* HfO$_{2}$ (Pca2$_{1}$), pair made of nitrogen on the oxygen site and scandium on the hafnium site (NO–ScHf), charge +3, spin 1/2, on the O site with 3 Hf at a mean 2.10 Å, about C1 symmetry, nucleus: O with 4 Hf at 2.12 to 2.28 Å, 2.51 Å from the atom with the most spin: DFT-HSE06 (remark: the electron may be partly the host's own) ¹⁷O principal hyperfine coupling constant (smallest in magnitude) -1.50 MHz, ¹⁷O principal hyperfine coupling constant (middle by magnitude) -1.59 MHz, ¹⁷O HFC principal value A$_{ii}$ (greatest in magnitude) -11.4 MHz, core-polarization contribution to the ¹⁷O isotropic hyperfine coupling constant 2.31 MHz
* bare (111)-oriented palladium surface, surface Pd atom (bonded to H and 9 Pd, and to Si of the adsorbate; 0.1 Å above the adsorbate-free surface's top heavy atom) beside reacted SiH2Cl2 (split into Cl2Si (on Pd) and 2 × H (on Pd)), coverage 0.95 per nm²: r²SCAN on r²SCAN+rVV10 geometries (remark: other products may be lower) Pd Bader charge (ground state) -0.30 e, Bader charge on core-ionised Pd, counting the hole's positive charge -0.02 e
* elementary step Al(CH$_{3}$CH(CH$_{2}$)CH$_{3}$)3(a) + CuI(a) → Al(CH$_{3}$CH(CH$_{2}$)CH$_{3}$)3I(a) + Cu(a) on Al/Cu-terminated η2-CuAl (001) (axes b < c < a): rev-vdW-DF2 (remark: this method missed its lab check; a pose with a barely broken bond is lower; only an estimate, as no saddle converged) reaction barrier referenced to the separately adsorbed reactants 0.63 eV
* shorted parallel-plate capacitor made of (0001)-oriented WZ Ga$_{0.67}$Sc$_{0.33}$N and (001)-oriented, aluminum-terminated RhAl electrodes, 8 cation planes thick, ordered alloy with zigzag chains of the rarer cation, CsCl-type RhAl strained to fit the film, abrupt single-domain model, at the interface that the polarization points away from: r²SCAN+rVV10 (remark: not checked against measurements) distance between the film's outermost cation plane and the first electrode plane 2.54 Å, out-of-plane buckling of the electrode's atomic layer adjacent to the film 0.45 Å, Bader charge per unit area of the electrode half nearer the interface 6.95 e/nm², average net charge on the film's outermost nitrogen atoms from Bader analysis -1.88 e, Δz$_{max}$ of the film's N beyond its outermost cations 0.76 Å
* one Nb atom on free-standing monolayer 1H-MoTe2 with one Mo vacancy, at its deepest site: r²SCAN+rVV10 atom-to-midplane distance of the sheet 0.00 Å, Bader effective charge of Nb, positive for electron loss 1.21 e, Hirshfeld atomic spin moment, Nb 0.08 μ_B, total spin moment M$_{tot}$ 1 μ_B, shortest Nb-Te distance 2.76 Å
* cubic diamond (C), pair made of a substitutional germanium impurity and a carbon self-interstitial (Ge$_{C}$–C$_{i}$), charge +1, spin 1/2, about C1 symmetry, nucleus: C with 4 C at 1.50 to 1.56 Å, 2.28 Å from the atom with the most spin: r²SCAN on HSE06 geometries (remark: in a test radical the isotropic part was over 25% off the all-electron value) ¹³C Fermi contact term a 34.9 MHz, b(¹³C) (where A∥ = a + 2b) 5.16 MHz
* GaP (F$\bar{4}$3m), Ga-site Ni impurity at the Lomer edge dislocation with P core, Burgers vector 1/2⟨110⟩, line along ⟨110⟩, glide plane (001), core structure: 5/7 ring, one defect per 15.4 Å of line: DFT-r2SCAN (remark: this method missed its lab check in Si; may be much too strong, as the cell's other dislocations add to the shear; the crystal between the cell's cores is strongly sheared) defect–dislocation interaction energy at defect charge q = 0, with attraction counted as positive 0.65 eV
* bare (111)-oriented silver surface, ordered monolayer of the carboxylic acid C11H5F17O2 (R-COOH → RCOO* + ½ H2, R = 1H,1H,2H,2H-perfluorodecyl), 2.32 molecules per nm², 1 per cell: r²SCAN+rVV10 on rev-vdW-DF2 geometries (remark: this kind of calculation missed its lab check; such changes were mostly too negative) change in work function after coating (Δφ) 0.62 eV